DFT results

Si2GeSn [P2/m], +1% biaxial strain in the (010) plane
functional: r²SCAN
volume: 24.5 Å³/atom